Computed values

When Re on Si's site in alpha-quartz SiO2 (P3221) (charge +1, spin 1, about C2 symmetry) is calculated with PBEsol on HSE06 geometries, the total spin-up minus spin-down population of the O atoms is 0.68 electrons, the total spin-up minus spin-down population of the Re atoms is 1.28 electrons and the total spin-up minus spin-down population of the Si atoms is 0.04 electrons.